DFT results

At the HSE06 level, a substitutional B impurity at the C site (BC) in 4H-silicon carbide (4H polytype, charge 0, spin 1/2, on the quasi-cubic site of C, about C1 symmetry, nucleus: C with 4 Si at 1.87 to 1.89 Å, 3.07 Å from the atom with the most spin) shows an A<sub>iso</sub>(¹³C) of 3.14 MHz, an axial component b of the carbon-13 hyperfine tensor (A∥ = a + 2b) of 2.70 MHz, an atomic spin population (Voronoi partitioning) of 0.024 electrons, a net s-electron spin within the atom's projector augmented-wave sphere of 0.001 electrons and a p contribution to the site's PAW-sphere spin magnetisation of 0.014 electrons.
At the HSE06 level, the H–N complex (H<sub>i</sub>–N<sub>C</sub>) in diamond (carbon) (charge +1, spin 1/2, about C3v symmetry, nucleus: C with 4 C at 1.52 to 1.55 Å, 2.27 Å from the atom with the most spin, mean of 3 alike) shows an A<sub>iso</sub>(¹³C) of 26.1 MHz, an axial component b of the carbon-13 hyperfine tensor (A∥ = a + 2b) of 4.46 MHz, an atomic spin population (Voronoi partitioning) of 0.034 electrons, a net s-electron spin within the atom's projector augmented-wave sphere of 0.004 electrons and a p contribution to the site's PAW-sphere spin magnetisation of 0.020 electrons.